formula	symmetry	method	remark	highest optical phonon frequency at Γ [cm^-1]
ScTiPd₂	P4/mmm	GGA-PBEsol	without LO-TO splitting	250